Formula, Symmetry, Method, Result, lab value
ZnGe2(NH3)2(CH3)2SeS3, No. 1, GW (G0W0@r²SCAN), calculated band gap 4.92 eV, -
RbMoO2, R-3m, r²SCAN+U, largest atomic moment 1.80 μB; magnetisation 0.00 T; lead of parallel spins over the best other order -39 meV per magnetic atom, -
WOsC (tungsten osmium carbide), No. 186, r²SCAN, volume 11.8 Å³ per atom, -
As2Se3, P21/m, r²SCAN+D4, bulk modulus 24 GPa, "As2Se3 (amorphous): bulk modulus = 14.038 GPa (298 K, isothermal, ultrasonic interferometry)"